First-principles data

Formula	Space group	Theory	Remark	E_f [eV/atom]
tetragonal HfTiSi2O8	I-4m2	SevenNet-l3i5 (machine-learned potential)	-	-2.97
tetragonal Y2PBr3	P4/mmm	MACE-MPA-0 (machine-learned potential)	-	-1.60
monoclinic ZrSi2GeO8	P2/m	PBE	-	-2.36
monoclinic Ga10Sb7PAs2	Pm	revPBE	doubtful: it includes the strain energy of another functional's geometry	-0.19